Calculated properties

Crystal & System & Theory & Remark & Result \\
\hline
amorphous Ga-Zn oxide (Ga:Zn = 2:1) & O atom (bonded to 2 Ga and 2 Zn at 1.85 to 2.36 Å), defect-free, quenched sample 3 & LAK on r2SCAN geometries & such values missed their lab check; a learned potential made the glass & C_Q (e²qQ/h) of ¹⁷O -3.95 MHz \\
nitrogen vacancy with an added hydrogen atom near the interface of Si₃N₄ deposited on the polar faces of GaN & 1.4 Å into the amorphous Si3N4 from interface 2, the N face, (000-1), of GaN against Si3N4 & DFT-r2SCAN & one site in one model; shallow levels aren't counted; the passivant doesn't stay bonded at the defect; its depth differs with its charge & energetically favoured charge state with EF at the top of the GaN valence band 2 e; most stable defect charge when the Fermi energy is at the bottom of the GaN conduction band 0.00 e \\